* CI4 (I-42m): G0W0+BSE Eb^exc of the direct-exciton ground state 0.798 eV, reflectivity at 589 nm 12.01 %, RI at 589 nm 2.061
* Co4Ni5 (I4/mmm): EAM (force field) Voigt–Reuss–Hill shear modulus 75.25 GPa, Hill-averaged Young's modulus 198.1 GPa, stiffness matrix element C11 307.6 GPa, stiffness matrix element C12 78.82 GPa, stiffness matrix element C13 152.9 GPa, stiffness matrix element C33 233.0 GPa
* alpha-Ga2O3 (R-3c): GGA-PBEsol lattice parameter a 5.006 Å, lattice constant c 13.46 Å, calculated density 6.394 g/cm^3, average nearest-neighbor distance ⟨dNN⟩ 1.932 Å, shortest interatomic distance involving Ga 1.932 Å [experiment: a = 4.982, c = 13.439 Å (corundum), density 6.48 g/cm³ (α, 293 K)]
* SiGeSb2Se6 (R-3), R-3 order with 0% unlike pairs: revPBE0 (remark: doubtful: it includes the strain energy of another functional's geometry) total energy with respect to the R3-ordered phase 1.756 meV per atom
* Pt5NiPdSi2 (I-4m2): AM05 near-Fermi-level density of states (DOS, window half-width ≈ 0.2 eV) 0.679 states/eV per atom
* Ag4Au5Mn (P2/m): GGA-PBEsol (remark: not the ground state) bulk modulus B 143 GPa
* Cd5Zn2S6Se (R3m): PET-OMAD-S (machine-learned potential) Voigt–Reuss–Hill shear modulus 19.40 GPa, Hill-averaged Young's modulus 52.66 GPa, stiffness matrix element C11 91.04 GPa, stiffness matrix element C12 47.08 GPa, stiffness matrix element C13 43.10 GPa, stiffness matrix element C33 106.3 GPa
* Fr2AsOF5 (I4mm), uniaxial [110] strain of -1.6%: PET-MAD-S 1.6 (machine-learned potential) volume per atom 21.1 Å³ per atom
* La5CSe4 (I4): HSE06 volume per atom 26.8 Å³ per atom
* Ga3BN2P2 (P3m1): r²SCAN heat of formation -0.35 eV per atom
* MoRuAl (P-6m2): r²SCAN heat of formation -0.16 eV per atom
* CsIF6 (R-3m): GGA-PBEsol lowest zone-centre optic mode frequency (negative when imaginary) -44.69 cm-1, reflectivity at 589 nm 7.975 %, RI at 589 nm 1.787, absorption index k at 589 nm 0.000
* In2B2NAs3 (Amm2), P = 9 GPa: MVS near-Fermi-level density of states (DOS, window half-width ≈ 0.2 eV) 0.304 states/eV per atom
* C40 VSi2 (P6222), +0.5% biaxial strain in the (11-20) plane: optB88-vdW near-Fermi-level density of states (DOS, window half-width ≈ 0.2 eV) 0.579 states/eV per atom
* SmSb2O4Cl (P4/mmm): SevenNet-l3i5 (machine-learned potential) heat of formation -2.00 eV per atom
* AgGa4AlSe8 (P-42m): r²SCAN stiffness matrix element C13 25.44 GPa, stiffness matrix element C33 51.48 GPa, stiffness matrix element C44 19.25 GPa, Poisson's ratio νH in the Hill approximation 0.282, longitudinal sound speed in the polycrystalline material 3.670 km/s, polycrystalline shear wave velocity 2.023 km/s
* AgHgSI (Pmma), +1.6% biaxial strain in the (001) plane: r²SCAN calculated direct gap Eg,dir 1.716 eV
* B4NPAs2 (P-4m2): r²SCAN lattice parameter a 3.160 Å, lattice constant c 8.905 Å, calculated density 4.446 g/cm^3, average nearest-neighbor distance ⟨dNN⟩ 1.901 Å
* SrInB2O6 (R-3): GGA-PBEsol lattice parameter a 4.992 Å, lattice constant c 17.20 Å, calculated density 4.295 g/cm^3, average nearest-neighbor distance ⟨dNN⟩ 1.564 Å
* GaS (R-3m): r²SCAN+D3(BJ) orientationally averaged effective hole mass (harmonic average) 0.459 m0
* Pb2NbIrO6 (Fm-3m): r²SCAN Voigt–Reuss–Hill shear modulus 41.91 GPa, Hill-averaged Young's modulus 117.5 GPa, stiffness matrix element C11 346.8 GPa, stiffness matrix element C12 126.4 GPa, stiffness matrix element C44 18.96 GPa
* trirutile CuTa2O6, under uniaxial strain of -4.5% in the [110] direction, other dimensions fixed: GGA-PBEsol largest atomic spin magnetic moment 0.692 Bohr magnetons, total energy per atom referenced to zero strain 25.58 meV per atom, axial stress under uniaxial loading (tensile positive) -16.60 GPa
* Ta2IrNi8 (C2/m), +0.75% biaxial strain in the (001) plane: r²SCAN lattice parameter a 13.32 Å, b-axis lattice constant 3.664 Å, lattice constant c 5.617 Å, calculated density 12.77 g/cm^3, average nearest-neighbor distance ⟨dNN⟩ 2.491 Å, minimum first-shell coordination distance d_min of Ni 2.456 Å
* PtZnC4N4 (P42/mcm), P = 3 GPa: GGA-PBEsol me* 1.74 m0